First-principles data

Within DFT (r2SCAN), Rb3B6O10Br (R3m) is found to have an electron mass m* in the basal (ab) plane of 0.49 m₀ and an electron effective mass me* along the c direction of 0.46 m₀.

Within DFT (r2SCAN), CaLaON (R3m) is found to have a single-crystal elastic constant C11 of 203 GPa, a single-crystal elastic constant C12 of 74.7 GPa, a single-crystal elastic constant C13 of 64.2 GPa, a single-crystal elastic constant C33 of 185 GPa, a single-crystal elastic constant C44 of 56.2 GPa and a single-crystal elastic constant C14 of -10.5 GPa.

HfTiRh2 (Cmcm) was studied in DFT (r2SCAN), where its Hf 5d projected DOS at the Fermi level (states/eV per Hf atom) equals 0.64, its Ti 3d projected DOS at the Fermi level (states/eV per Ti atom) equals 1.19 and its Rh 4d projected DOS at the Fermi level (states/eV per Rh atom) equals 0.41.

Li2AcRhH8 (P-3m1) was studied in DFT (r2SCAN), where its number of electrons in occupied 6d states per Ac atom equals 1.8, its DOS-weighted average of E − E_VBM over occupied Ac 6d states equals -1.89 eV, its number of electrons in occupied 5f states per Ac atom equals 0.4, its DOS-weighted average of E − E_VBM over occupied Ac 5f states equals -1.42 eV, its number of electrons in occupied 4d states per Rh atom equals 8.3 and its DOS-weighted average of E − E_VBM over occupied Rh 4d states equals -1.99 eV.

Within r2SCAN shifted to the HSE06 gap, Cs2BaCd2O4 (C2/m) is found to have an E_onset (direct absorption, α = 1/μm) of 3.00 eV, a calculated optical absorption onset relative to Eg of 0.18 eV, an E_onset (direct absorption, α = 10/μm) of 4.01 eV, a direct absorption coefficient at 589 nm of 0.00 per μm and an ideal solar cell efficiency η (thickness L = 0.5 μm, direct absorption) of 4.6 %.

Within DFT (r2SCAN), BaPt2Ge2 (Cmcm) is found to have a free-carrier plasma frequency of 2.73 eV, a Fermi velocity vF (rms) of 4.93 ×10⁵ m/s, a ρλ of 34.5 ×10⁻¹⁶ Ω m², a min. plasma freq. of 2.40 eV, a maximum plasma energy ħω_p of 2.91 eV and a ρλ product along the best axis of 30.2 ×10⁻¹⁶ Ω m².

Within r2SCAN+rVV10, ZnSn2Br6 (C2/c) is found to have a calculated direct gap Eg,dir with spin-orbit coupling included of 2.32 eV.

K4Mg2SnGe (Amm2) was studied in DFT (r2SCAN), where its electric field gradient Vzz at Mg equals -4.21 ×10²¹ V/m², its EFG asymmetry (Mg) equals 0.07, its absolute value of the nuclear quadrupole coupling constant of magnesium equals 20.3 MHz, its highest Mg NQR frequency equals 6.07 MHz, its electric field gradient Vzz at Sn equals 3.44 ×10²¹ V/m² and its EFG asymmetry (Sn) equals 0.24.

Within DFT (r2SCAN), MgAg6Ga2 (C2/m) is found to have a number of electrons in occupied 4d states per Ag atom of 9.8, a centre of gravity of the occupied Ag 4d states with respect to the Fermi energy of -5.20 eV, a number of electrons in occupied 4s states per Ga atom of 1.5, a centre of gravity of the occupied Ga 4s states with respect to the Fermi energy of -6.46 eV, a number of electrons in occupied 4p states per Ga atom of 2.9 and a centre of gravity of the occupied Ga 4p states with respect to the Fermi energy of -3.18 eV.

Ti3Pt2In3 (P-62m) was studied in DFT (r2SCAN), where its single-crystal elastic constant C11 equals 218 GPa, its single-crystal elastic constant C12 equals 100 GPa, its single-crystal elastic constant C13 equals 97.5 GPa, its single-crystal elastic constant C33 equals 186 GPa and its single-crystal elastic constant C44 equals 69.0 GPa.

CuMnCr4Se8 (F-43m) was studied in DFT (r2SCAN), where its magnetic moment per atom equals 1.14 Bohr magnetons per atom.

Within DFT (r2SCAN), SrIrAs2 (Cmcm) is found to have an absorptive part of the interband relative permittivity at 3 eV of 9.7 and an absorptive part of the interband relative permittivity at 5 eV of 7.2.